Computed values

With PBEsol, we obtain for In3Al3SiS8 (space group P222, No. 16) a formation energy from the elements of -0.8 eV/atom.
Calculations on stannous sulfate (space group Cmcm, No. 63) with r2SCAN yield a formation energy from the elements of -1.4 eV/atom. In experiments on SnSO4 (Pnma), the formation enthalpy is -1.532 eV/atom (298.15 K).
With HSE06+D3, we obtain for LiCuZnGeS4 (space group I-4, No. 82) a formation energy from the elements of -0.8 eV/atom.
Calculations on Ge7S3 (space group P-3, No. 147) with HSE06 yield a formation energy from the elements of -0.1 eV/atom.
Calculations on Cu4Al3 (space group Cmcm, No. 63) with r2SCAN yield a formation energy from the elements of -0.2 eV/atom.
Calculations on GdAg24AlRh6F48 (space group P1, No. 1) with r2SCAN yield a formation energy from the elements of -1.7 eV/atom.
Calculations on Ti2BC (space group Cmcm) with LDA yield a formation energy from the elements of -0.9 eV/atom.
Calculations on La2CuSiI (space group P63/mmc, No. 194) with r2SCAN yield a formation energy from the elements of -1.0 eV/atom.
Calculations on NdMg5Ni (space group Cmcm, No. 63) with r2SCAN yield a formation energy from the elements of -0.1 eV/atom.
With r2SCAN, we obtain for Pd3SnGeSb (space group Pnma, No. 62) a formation energy from the elements of -0.4 eV/atom.
Calculations on RbCrGeSe2S2 (space group R3, No. 146) with r2SCAN yield a formation energy from the elements of -0.9 eV/atom.
Calculations on (C16H17ONSe)(C16H17O2N) (space group P1) with r2SCAN+D4 yield a formation energy from the elements of -0.1 eV/atom.
Calculations on Y2HfS5 (space group Pbam, No. 55) with r2SCAN yield a formation energy from the elements of -2.1 eV/atom.
Calculations on Ba2MgB6O12 (space group R-3, No. 148) with r2SCAN yield a formation energy from the elements of -2.9 eV/atom.
With r2SCAN, we obtain for ZnInAl4As5Te (space group Pmn21, No. 31) a formation energy from the elements of -0.6 eV/atom.
With r2SCAN, we obtain for alpha-ThSi2-type calcium disilicide a formation energy from the elements of -0.4 eV/atom. As measured, CaSi2 (R-3m) has a formation enthalpy of -151.04 kJ/mol.